rhombohedral Al9 Ni2 Pt3 Ti1 in No. 146
functional: EAM (force field)
highest zone-center phonon frequency of the computed cell: 345.2 cm-1

LaYbH2O4 in Pm
functional: MACE-MPA-0+D3(BJ) (machine-learned potential)
highest zone-center phonon frequency of the computed cell: 3639 cm-1

orthorhombic Nb4 Ta1 Ti4 in No. 42
functional: PET-MAD-S 1.6 (machine-learned potential)
highest zone-center phonon frequency of the computed cell: 219.1 cm-1
energy of mixing ΔE_mix (reference states: Ta5Nb4 and Ti5Nb4, both in space group Fmmm): 6.902 meV per atom

monoclinic ordered AgTaSe2.5S0.5 in No. 8
functional: PET-OMAD-S (machine-learned potential)
highest zone-center phonon frequency of the computed cell: 325.0 cm-1
energy of mixing ΔE_mix (reference states: AgTaS3 and AgTaSe3, both in space group Cmcm): 6.418 meV per atom

Ca2SiTe3Se in Amm2
functional: PET-OMat-S (machine-learned potential)
highest zone-center phonon frequency of the computed cell: 284.3 cm-1

Ta3NbPd8 in Immm
functional: PET-OMAD-S (machine-learned potential)
highest zone-center phonon frequency of the computed cell: 214.6 cm-1
energy of mixing ΔE_mix (reference states: TaPd2 and NbPd2, both in space group I4/mmm): -0.740 meV per atom

monoclinic C4 Mg1 Sr1 in No. 12
functional: PET-OMat-S (machine-learned potential)
highest zone-center phonon frequency of the computed cell: 1883 cm-1

Pt3S2O2 in P4232
functional: SevenNet-l3i5 (machine-learned potential)
highest zone-center phonon frequency of the computed cell: 439.1 cm-1

CuAg2InP2O8 in C2/m
functional: MACE-MPA-0 (machine-learned potential)
highest zone-center phonon frequency of the computed cell: 1039 cm-1

NaCu4Se3S in P3m1
functional: PET-OMat-S (machine-learned potential)
highest zone-center phonon frequency of the computed cell: 321.1 cm-1

rhombohedral Ga1 O3 Sc1 in No. 148
functional: PBEsol
highest zone-center phonon frequency of the computed cell: 652.7 cm-1

monoclinic Ge6 Sc1 Si6 Y3 in No. 8
functional: PET-OMat-S (machine-learned potential)
highest zone-center phonon frequency of the computed cell: 396.5 cm-1
energy of mixing ΔE_mix (reference states: Y2Si3Ge3 and Sc2Si3Ge3, both in space group C2/m): 4.347 meV per atom

SrSiBi2O8 in P-3
functional: PBEsol
highest zone-center phonon frequency of the computed cell: 716.7 cm-1

orthorhombic Cd2 La6 Ru6 Zn1 in No. 71
functional: PET-OMat-S (machine-learned potential)
highest zone-center phonon frequency of the computed cell: 169.9 cm-1
energy of mixing ΔE_mix (reference states: La2Ru2Zn and La2Ru2Cd, both in space group Immm): 4.859 meV per atom

Ba2Au5Sb3 in P-4m2
functional: PET-OMat-S (machine-learned potential)
highest zone-center phonon frequency of the computed cell: 140.0 cm-1

tetragonal Bi1 O8 Sb1 V2 in No. 82
functional: PET-MAD-S 1.6 (machine-learned potential)
highest zone-center phonon frequency of the computed cell: 772.6 cm-1

monoclinic La1 Lu4 O12 Y3 in No. 6
functional: MACE-MPA-0 (machine-learned potential)
highest zone-center phonon frequency of the computed cell: 617.5 cm-1
energy of mixing ΔE_mix (reference states: LaLuO3 and YLuO3, both in space group Pnma): 5.114 meV per atom

orthorhombic F7 Ga1 Rb1 Sc1 in No. 38
functional: SevenNet-l3i5 (machine-learned potential)
highest zone-center phonon frequency of the computed cell: 532.8 cm-1

orthorhombic Ir1 Ni2 Pd3 in No. 38
functional: PET-OMat-S (machine-learned potential)
highest zone-center phonon frequency of the computed cell: 226.5 cm-1
energy of mixing ΔE_mix (reference states: IrNi5 and IrPd5, both in space group Amm2): 25.60 meV per atom

orthorhombic Pb3 S1 Se2 Te1 Zn1 in No. 38
functional: r2SCAN
highest zone-center phonon frequency of the computed cell: 216.1 cm-1

Ba3CaSr4Cd8 in R3m
functional: PET-OMat-S (machine-learned potential)
remark: doubtful: it relaxed to a cell whose proportions differ from the given one's by over 8%
highest zone-center phonon frequency of the computed cell: 141.0 cm-1
energy of mixing ΔE_mix (reference states: BaSrCd2 and CaSrCd2, both in space group R3m): 11.88 meV per atom

orthorhombic Ca1 Cu2 Se4 Si1 in No. 23
functional: PBEsol
highest zone-center phonon frequency of the computed cell: 406.2 cm-1

cubic Ce4 O3 S5 in No. 215
functional: SevenNet-0 (machine-learned potential)
highest zone-center phonon frequency of the computed cell: 329.6 cm-1

tetragonal Bi3 P1 S4 Y4 in No. 121
functional: PET-OMat-S (machine-learned potential)
highest zone-center phonon frequency of the computed cell: 253.2 cm-1
energy of mixing ΔE_mix (reference states: YBiS and YPS, both in space group P4/nmm): 17.82 meV per atom

Sn2Ge4Te3S3 in Pm
functional: MACE-MPA-0 (machine-learned potential)
remark: doubtful: it relaxed to a cell whose proportions differ from the given one's by over 8%
highest zone-center phonon frequency of the computed cell: 229.9 cm-1
energy of mixing ΔE_mix (reference states: SnGe2Te3 and SnGe2S3, both in space group P21/m): 22.64 meV per atom

tetragonal Mo4 Pd4 Ti3 V1 in No. 107
functional: SevenNet-0 (machine-learned potential)
highest zone-center phonon frequency of the computed cell: 224.7 cm-1
energy of mixing ΔE_mix (reference states: VMoPd and TiMoPd, both in space group P4/nmm): -2.061 meV per atom

tetragonal Ag2 Li1 P1 Se4 in No. 121
functional: PBEsol
highest zone-center phonon frequency of the computed cell: 385.5 cm-1
median energy of optical transitions: 3.746 eV
energy of mixing ΔE_mix (reference states: Li3PSe4 and Ag3PSe4, both in space group I-42m): -1.602 meV per atom

tetragonal ordered PbS0.25Te0.125Se0.625 in No. 139
functional: GFN1-xTB (tight binding)
highest zone-center phonon frequency of the computed cell: 257.6 cm-1
energy of mixing ΔE_mix (reference states: Pb4STe3 and Pb4SSe3, both in space group P4/mmm): 6.395 meV per atom

cubic Co1 O6 Pb2 U1 in No. 225
functional: CHGNet 0.3.0 (machine-learned potential)
highest zone-center phonon frequency of the computed cell: 761.0 cm-1

monoclinic Pd1 Pt1 Ti2 in No. 12
functional: PET-OMAD-S (machine-learned potential)
highest zone-center phonon frequency of the computed cell: 267.9 cm-1
energy of mixing ΔE_mix (reference states: TiPt and TiPd, both in space group Pmma): -7.932 meV per atom

monoclinic Ba1 Ca1 O3 Pd1 in No. 15
functional: MACE-MPA-0 (machine-learned potential)
highest zone-center phonon frequency of the computed cell: 510.6 cm-1

AgCu2AlIn3 in Amm2
functional: PET-OMat-S (machine-learned potential)
highest zone-center phonon frequency of the computed cell: 204.4 cm-1